The (10-10) face of PdCu2Be3 in P-3m1, No. 164 was studied in r²SCAN, where its WF equals 4.58 eV.
The (10-12) surface of LuTa2B6 in R-3m was studied in r²SCAN, where its WF equals 4.06 eV.
Within r²SCAN, the (011) surface of Zr3CuN in Cmcm is found to have a WF of 3.51 eV.
Within r²SCAN, the (112) surface of SmTc2Si2 in I4/mmm is found to have a WF of 4.18 eV.
The (0001) face of Sc2PbB3 in P-6m2, No. 187 was studied in r²SCAN+rVV10, where its WF equals 4.47 eV.
Within r²SCAN, the (110) face of Lu3Ru4Ge13 in Pm-3n, No. 223 is found to have a WF of 4.18 eV.
The (112) face of Gd3Ni2B2N3 in I4/mmm, No. 139 was studied in r²SCAN, where its WF equals 2.83 eV.
Within r²SCAN, the (111) face of AuCd-type NbPt is found to have a WF of 4.44 eV.